First-principles data

1. interstitial H near the interface of SiO2 on Si0.75Ge0.25(110) strained to Si, depth 9.5 Å in Si0.75Ge0.25 (interface 2), 2-fold Si coordination for q = +1, 1-fold for q = -1: HSE06 (remark: one site in one model; a metastable level; this method missed its lab check; includes rebonding) optical (vertical) defect level for charge -1 → 0, referenced to the valence band edge of Si0.75Ge0.25 0.01 eV, lattice relaxation energy following the vertical -1 → 0 transition 0.19 eV, configuration coordinate displacement ΔQ for the 0/-1 transition 6.1 amu^½ Å
2. silicon vacancy near the interface of pseudomorphic silicon on Si0.75Ge0.25(001), site with 4 bonded Si neighbours, 7.4 Å into Si from interface 1: HSE06 (remark: one site in one model; this method missed its lab check) optical (vertical) defect level for charge 0 → -1, referenced to the valence band edge of Si0.75Ge0.25 0.73 eV, lattice relaxation energy following the vertical 0 → -1 transition 0.20 eV, optical (vertical) defect level for charge -1 → 0, referenced to the valence band edge of Si0.75Ge0.25 0.38 eV, lattice relaxation energy following the vertical -1 → 0 transition 0.15 eV, configuration coordinate displacement ΔQ for the 0/-1 transition 3.4 amu^½ Å